We ran r2SCAN on C1 Hf5 N5 W1 [P3m1] (at a pressure of 8 GPa) and found that its DOS near EF (about ±0.4 eV) is 0.310 states/eV per atom.
We ran r2SCAN on Ge1 Pt4 Si1 [Pmmn] (fixed Ni4GeSi cell) and found that its DOS near EF (about ±0.4 eV) is 0.325 states/eV per atom.
When Co2 O3 Sr1 [Cmmm] (non-spin-polarized) is calculated with PBE (remark: doubtful), the DOS near EF (about ±0.4 eV) is 0.977 states/eV per atom.
When Re1 S8 Ti1 W2 [P3m1] (uniaxial [11-20] strain of +2%) is calculated with PBE+D3(BJ) (remark: doubtful), the DOS near EF (about ±0.4 eV) is 0.290 states/eV per atom and the electron spin polarization in an energy window around EF is 11.73 %.
We ran PBEsol on Pd1 Pt2 Te3 [Cmc2_1] and found that its DOS near EF (about ±0.4 eV) is 0.544 states/eV per atom.
When Nb1 O4 Ti1 [Pmma] (-2.25% strain along [010], no Poisson relaxation) is calculated with SCAN (remark: doubtful: the average over energy may be far from the value at the Fermi level itself, and can even change the other way), the DOS near EF (about ±0.4 eV) is 0.591 states/eV per atom.
We ran PBE on Mo1 Nb3 S5 Se3 [Cm] (remark: doubtful) and found that its DOS near EF (about ±0.4 eV) is 0.581 states/eV per atom.
We ran PBEsol on orthorhombic TiNiSi (+2% biaxial strain in (001), no Poisson relaxation) and found that its DOS near EF (about ±0.4 eV) is 0.573 states/eV per atom, its strain energy per atom is 13.01 meV/atom and its average in-plane stress (tensile positive) is 7.756 GPa.
When MnP-type PdSi [Pnma] is calculated with PBE, the DOS near EF (about ±0.4 eV) is 0.280 states/eV per atom.
We ran revPBE on WMo2ReS8 [Pmm2] (+3% uniaxial strain along [100]) and found that its DOS near EF (about ±0.4 eV) is 0.272 states/eV per atom.
When Al5 Rh1 [R-3c] is calculated with PBEsol, the DOS near EF (about ±0.4 eV) is 0.438 states/eV per atom.
We ran LDA on C2 S4 Zn1 [P2_1/c] (-1.5% strain along [001], no Poisson relaxation) and found that its DOS near EF (about ±0.4 eV) is 0.254 states/eV per atom.
We ran PBE on Pt4AlTlP3I3 [P3m1] (-1.5% uniaxial strain along [0001]) and found that its DOS near EF (about ±0.4 eV) is 0.418 states/eV per atom.
We ran GFN1-xTB (tight binding) on Nb2 S3 Se1 [P-6m2] (P-6m2 atomic arrangement with 20% mixed pairs) and found that its DOS near EF (about ±0.4 eV) is 1.022 states/eV per atom and its energy difference ΔE with respect to the P-6m2 arrangement having 15% dissimilar-atom pairs is 16.06 meV/atom.
We ran GFN1-xTB (tight binding) on W3SnS6Se2 [Pm] and found that its DOS near EF (about ±0.4 eV) is 0.145 states/eV per atom.
When Ti3Ni4 [R-3] is calculated with r2SCAN, the DOS near EF (about ±0.4 eV) is 0.780 states/eV per atom.
We ran LDA on B1 N2 Sc1 [P-6m2] (fixed AlBN2 cell) (remark: doubtful) and found that its DOS near EF (about ±0.4 eV) is 0.337 states/eV per atom.
When C1 Hf1 N1 Ta1 [Pmm2] is calculated with revTPSS, the DOS near EF (about ±0.4 eV) is 0.622 states/eV per atom.
When Au10 Bi1 Sn1 [C2] (uniaxial [100] strain of +0.8%) is calculated with PBE, the DOS near EF (about ±0.4 eV) is 0.315 states/eV per atom, the strain energy per atom is 0.202 meV/atom and the tension-positive uniaxial stress is 0.463 GPa.
When Ta2 Ti1 W1 [C2/c] is calculated with SCAN, the DOS near EF (about ±0.4 eV) is 1.207 states/eV per atom.
We ran r2SCAN on MgTi2O4 [Fd-3m] (-0.8% biaxial strain in the (001) plane) and found that its DOS near EF (about ±0.4 eV) is 0.575 states/eV per atom, its strain energy per atom is 1.070 meV/atom and its average in-plane stress (tensile positive) is -1.799 GPa.
When O4 Ru1 Ta1 [P2_1/c] (uniaxial [001] strain of +1.2%) is calculated with PBEsol (remark: doubtful), the DOS near EF (about ±0.4 eV) is 0.537 states/eV per atom and the electron spin polarization in an energy window around EF is -29.26 %.
We ran r2SCAN+rVV10 on Au1 In1 O1 [Pma2] and found that its DOS near EF (about ±0.4 eV) is 0.154 states/eV per atom.
We ran LDA on C1 Hf1 N1 Ti1 [Pm] (uniaxial [001] strain of +1.6%) and found that its DOS near EF (about ±0.4 eV) is 0.306 states/eV per atom.